Formula, Space group, System, Functional, Minimum principal value of the onsite force-constant tensor Φii of the silicon atom [eV/Å²], Intermediate principal value of the onsite force-constant tensor Φii of the silicon atom [eV/Å²], on-site force constant of Si along the stiffest direction [eV/Å²]
monoclinic HfO2, P21/c, "Si on Hf's site, neutral, Si relaxed off the site", r²SCAN, 24.5, 35.5, 39.4
indium gallium zinc oxide, R3m, "Si atom occupying an In lattice site, ordered cell, defect charge +1", r²SCAN, 16.5, 20.1, 20.1
wurtzite aluminum nitride, P63mc, "Si atom occupying a N lattice site, net charge -1 e", GGA-PBEsol, 21.1, 22.3, 22.3
corundum-type gallium(III) oxide, -, "Si atom occupying a Ga lattice site, net charge +1 e", r²SCAN, 22.3, 25.5, 25.5